Calculated properties

GaAl2PBi2 (space group Imm2) (on the lattice of GaAl2PSb2) was studied in HSE, where its theoretical lowest direct bandgap equals 0.477 eV.
monoclinic K2PBr5 (space group C2) was studied in HSEsol, where its theoretical lowest direct bandgap equals 2.895 eV.
tetragonal SnAg2MgS4 (space group P-42m) was studied in r²SCAN, where its theoretical lowest direct bandgap equals 0.937 eV.
monoclinic ordered Hf0.5Ti0.5Se2 (space group C2/m) (fixed HfSnSe4 cell) was studied in HSE, where its theoretical lowest direct bandgap equals 0.797 eV.
Experiment gives CuYOSe (P4/nmm) an optical gap of 2.58 eV (polycrystal, bulk). Within DD-PBE0, tetragonal CuYOSe (space group P4/nmm) is found to have a theoretical lowest direct bandgap of 2.318 eV.
Within HISS+SOC, monoclinic BiSbV2O8 (space group P2) (biaxially strained by +3% in the (100) plane) is found to have a theoretical lowest direct bandgap of 3.893 eV.
orthorhombic AlAgSeTe (space group I212121) was studied in PBEsol+D3, where its theoretical lowest direct bandgap equals 1.010 eV.
Within sX-LDA, rhombohedral Sn3ZrSe8 (space group R-3m) is found to have a theoretical lowest direct bandgap of 0.259 eV.
tetragonal ordered BeS0.5Te0.5 (space group I-42d) (biaxially strained by +3.6% in the (001) plane) was studied in GAM, where its theoretical lowest direct bandgap equals 2.243 eV.
Within HSE, tetragonal ordered In0.25Ga0.5Al0.25As (space group I-4) is found to have a theoretical lowest direct bandgap of 1.383 eV.
Measurements on LaLuO3 (perovskite, Pnma) find an optical gap of 5.6 eV. hexagonal lanthanum lutetium oxide (space group P-6m2) was studied in HSE, where its theoretical lowest direct bandgap equals 3.543 eV and its directionally averaged hole effective mass (harmonic mean) equals 1.628 m_e.
Within SCAN, cubic ordered Sn0.375Si0.625 (space group P-43m) is found to have a theoretical lowest direct bandgap of 0.822 eV.